DFT results

| formula | space group | theory | result |
|---|---|---|---|
| HgNiPuO<sub>6</sub> | C2/c, #15 | r2SCAN+U | Bader partial charge averaged over Hg sites 1.18 e; Bader partial charge averaged over Ni sites 1.48 e; Bader partial charge averaged over Pu sites 2.76 e; Bader partial charge averaged over O sites -0.90 e |
| Cs<sub>2</sub>CaF<sub>4</sub> | I4/mmm, #139 | r²SCAN | Bader partial charge averaged over Cs sites 0.90 e; Bader partial charge averaged over Ca sites 1.66 e; Bader partial charge averaged over F sites -0.87 e |
| Sb<sub>2</sub>Se | Cmm2, #35 | r2SCAN+rVV10 | Bader partial charge averaged over Sb sites 0.31 e; Bader partial charge averaged over Se sites -0.62 e |
| NiPtSn | P21/m | r²SCAN | Bader partial charge averaged over Ni sites -0.04 e; Bader partial charge averaged over Pt sites -0.79 e; Bader partial charge averaged over Sn sites 0.83 e |
| Pt<sub>3</sub>CuZn<sub>2</sub> | P4/mmm, #123 | r²SCAN | Bader partial charge averaged over Pt sites -0.58 e; Bader partial charge averaged over Cu sites 0.40 e; Bader partial charge averaged over Zn sites 0.67 e |
| PrNiGe3 | Cmmm | r²SCAN | Bader partial charge averaged over Pr sites 1.49 e; Bader partial charge averaged over Ni sites -0.45 e; Bader partial charge averaged over Ge sites -0.35 e |
| TiRhAl | P6<sub>3</sub>/mmc, #194 | r²SCAN | Bader partial charge averaged over Ti sites 1.20 e; Bader partial charge averaged over Rh sites -2.63 e; Bader partial charge averaged over Al sites 1.43 e |
| FeOTe | Pmma, #51 | r2SCAN+rVV10 | Bader partial charge averaged over Fe sites 1.42 e; Bader partial charge averaged over O sites -1.29 e; Bader partial charge averaged over Te sites -0.13 e |
| Ca<sub>12</sub>P<sub>5</sub>N<sub>2</sub> | C2/m, #12 | r2SCAN+rVV10 | Bader partial charge averaged over Ca sites 1.31 e; Bader partial charge averaged over P sites -2.32 e; Bader partial charge averaged over N sites -2.09 e |
| beta-NaFeO2-type LiGaSe<sub>2</sub> | - | r²SCAN | Bader partial charge averaged over Li sites 0.88 e; Bader partial charge averaged over Ga sites 1.12 e; Bader partial charge averaged over Se sites -1.00 e |
| TiNbTe<sub>4</sub> | P2/m, #10 | r2SCAN+rVV10 | Bader partial charge averaged over Ti sites 1.45 e; Bader partial charge averaged over Nb sites 1.27 e; Bader partial charge averaged over Te sites -0.68 e |
| Ca2VO3 | P-3m1 | r2SCAN+U | Bader partial charge averaged over Ca sites 1.50 e; Bader partial charge averaged over V sites 1.48 e; Bader partial charge averaged over O sites -1.49 e |
| Ca4IrIn | C2/c | r²SCAN | Bader partial charge averaged over Ca sites 1.22 e; Bader partial charge averaged over Ir sites -2.23 e; Bader partial charge averaged over In sites -2.65 e |
| ZnFeGe<sub>2</sub>O<sub>6</sub> | C2/c, #15 | r2SCAN+U | Bader partial charge averaged over Zn sites 1.41 e; Bader partial charge averaged over Fe sites 1.52 e; Bader partial charge averaged over Ge sites 2.45 e; Bader partial charge averaged over O sites -1.31 e |
| ScTi<sub>2</sub>Ir<sub>3</sub> | P4/mmm, #123 | r²SCAN | Bader partial charge averaged over Sc sites 1.60 e; Bader partial charge averaged over Ti sites 1.58 e; Bader partial charge averaged over Ir sites -1.59 e |
| Fe<sub>3</sub>Zn<sub>4</sub> | I4/mmm, #139 | r²SCAN | Bader partial charge averaged over Fe sites 0.09 e; Bader partial charge averaged over Zn sites -0.07 e |
| defect chalcopyrite HgGa<sub>2</sub>S<sub>4</sub> | I-4, #82 | r²SCAN | Bader partial charge averaged over Hg sites 0.61 e; Bader partial charge averaged over Ga sites 1.32 e; Bader partial charge averaged over S sites -0.81 e |
| MgAg<sub>8</sub>Al<sub>2</sub> | C2/m, #12 | r²SCAN | Bader partial charge averaged over Mg sites 1.57 e; Bader partial charge averaged over Ag sites -0.46 e; Bader partial charge averaged over Al sites 1.04 e |
| Sr<sub>6</sub>Pd<sub>2</sub>O | P2<sub>1</sub>/c, #14 | r²SCAN | Bader partial charge averaged over Sr sites 1.13 e; Bader partial charge averaged over Pd sites -2.59 e; Bader partial charge averaged over O sites -1.58 e |
| C<sub>8</sub>H<sub>16</sub>N<sub>2</sub>O<sub>6</sub>S | C2/c, #15 | r2SCAN+rVV10 | Bader partial charge averaged over C sites 0.46 e; Bader partial charge averaged over H sites 0.38 e; Bader partial charge averaged over O sites -1.28 e; Bader partial charge averaged over N sites -1.19 e; Bader partial charge averaged over S sites 0.31 e |
| HfRu<sub>6</sub>P<sub>4</sub> | P-6m2, #187 | r²SCAN | Bader partial charge averaged over Hf sites 1.89 e; Bader partial charge averaged over Ru sites -0.07 e; Bader partial charge averaged over P sites -0.37 e |
| CaAu<sub>4</sub>Zn | Cmcm, #63 | r²SCAN | Bader partial charge averaged over Ca sites 1.47 e; Bader partial charge averaged over Au sites -0.50 e; Bader partial charge averaged over Zn sites 0.52 e |
| MgPt5As | P4/mmm | r²SCAN | Bader partial charge averaged over Mg sites 1.67 e; Bader partial charge averaged over Pt sites -0.42 e; Bader partial charge averaged over As sites 0.43 e |
| Al<sub>4</sub>SnSe<sub>7</sub> | Pmn2<sub>1</sub>, #31 | r2SCAN+rVV10 | Bader partial charge averaged over Al sites 2.22 e; Bader partial charge averaged over Sn sites 0.97 e; Bader partial charge averaged over Se sites -1.41 e |